an independent-particle absorption spectrum (r2SCAN, shifted to HSE06's gap) gives rock-salt cesium fluoride in Fm-3m (gap: HSE06, wavelength: 589, thickness: 500) (remark: on HSE06's gap) an absorption coefficient at 589 nm of 0.00 per μm, a limiting solar efficiency of a film 500 nm thick of 0.0 %, a refractive index at 589 nm of 1.53, a birefringence at 589 nm of 0.000 and a Abbe number of 78.1. Experiment gives it a refractive index of 1.48 (at 390 nm).